| formula | symmetry | system | functional | remark | heat of formation [eV per atom] |
|---|---|---|---|---|---|
| K₂SeBr₆ | Fm-3m | - | r2SCAN | - | -1.1 |
| Ga2SeS | P-6m2 | - | PET-OMAD-S+D3(BJ) (machine-learned potential) | - | -0.6 |
| W3MoTe8 | P-6m2 | - | PET-OMat-S (machine-learned potential) | doubtful: it includes the strain energy of another functional's geometry | -0.1 |
| Sn2SSe | - | sheet | LAK | doubtful: it includes the strain energy of another functional's geometry | -0.3 |
| Zn3HgSTe3 | P3m1 | - | PET-OMat-S (machine-learned potential) | - | -0.4 |
| ZnGeN2 | R-3m | - | optB88-vdW | - | 0.0 |
| terbium iron carbide (Tb₂Fe₁₇C₂) | C2/m | - | PBE | - | -0.1 |
| MnIrB₂P₂ | P1 | - | r2SCAN | doubtful: it includes the strain energy of another functional's geometry | 0.0 |
| indium scandium nitride (InSc₃N₄) | P-6m2 | - | PBE | - | -1.3 |
| AlSbO₄ | P3₁21 | - | SevenNet-0 (machine-learned potential) | - | -1.9 |
| Sn₂W₂Se₅Te₃ | P3m1 | - | rev-vdW-DF2 | - | -0.1 |
| Ir-Co-Cu-Al compound Ir₄CoCu₄Al₇ | Cmm2 | - | LDA | - | -0.5 |
| Cs₂SnCl₃I₃ | R3m | - | PBEsol | - | -1.4 |
| TaSnSe2S2 | - | sheet | r2SCAN | doubtful: it includes the strain energy of another functional's geometry | -0.7 |
| La₂PtSiO₆ | R-3 | - | r2SCAN+rVV10 | doubtful: it includes the strain energy of another functional's geometry | -2.7 |
| SnSSe | - | 2D sheet | PBE | - | -0.3 |